[PBEsol] CrPtTe4 (P-3m1): lowest optical phonon at the zone centre (negative if imaginary) = 34.82 cm⁻¹
[PBEsol] SnMg2SiN4 (#82): lowest optical phonon at the zone centre (negative if imaginary) = 225.7 cm⁻¹, mean electronic relative permittivity = 5.222